DFT results

1. alpha-Mg, at a pressure of 1.5 GPa: revTPSS (remark: doubtful) DOS within ~0.2 eV of EF 0.360 states/eV per atom
2. InAlO3 (space group R32): HSE06@PBE calculated band gap 3.90 eV